r²SCAN + a Boltzmann size-effect model predicts that tetragonal HfNi₂Si₂ (hafnium nickel silicide) [I4/mmm] (monocrystalline with (101) top facet, current flow in the plane of that facet and normal to [010], zero surface specularity) (remark: not checked against measurements; its bulk resistivity comes from a calculation that missed its lab check) has a resistivity at 295 K for a film thickness of 5 nm of 16.3 μΩ-cm, a resistivity at 295 K for a film thickness of 10 nm of 12.6 μΩ-cm and a resistivity at 295 K for a film thickness of 20 nm of 10.8 μΩ-cm.

r²SCAN + a Boltzmann size-effect model gives L10 GaTi (monocrystalline with (001) top facet, current flow in the plane of that facet and normal to [100], zero surface specularity) (remark: not checked against measurements; its bulk resistivity comes from a calculation that missed its lab check) a resistivity at 295 K for a film thickness of 5 nm of 16.7 μΩ-cm, a resistivity at 295 K for a film thickness of 10 nm of 14.3 μΩ-cm and a resistivity at 295 K for a film thickness of 20 nm of 13.1 μΩ-cm.

r²SCAN + a Boltzmann size-effect model gives tetragonal Mg-Rh compound Mg₂Rh [I4/mmm] (monocrystalline with (101) top facet, current flow in the plane of that facet and normal to [010], zero surface specularity) (remark: not checked against measurements; its bulk resistivity comes from a calculation that missed its lab check) a resistivity at 295 K for a film thickness of 5 nm of 12.1 μΩ-cm, a resistivity at 295 K for a film thickness of 10 nm of 8.97 μΩ-cm and a resistivity at 295 K for a film thickness of 20 nm of 7.08 μΩ-cm.

r²SCAN + a Boltzmann size-effect model predicts that gold (Au) (monocrystalline with (110) top facet, current flow in the plane of that facet and normal to [11̄0], zero surface specularity) has a resistivity at 295 K for a film thickness of 5 nm of 13.0 μΩ-cm, a resistivity at 295 K for a film thickness of 10 nm of 8.06 μΩ-cm and a resistivity at 295 K for a film thickness of 20 nm of 5.40 μΩ-cm.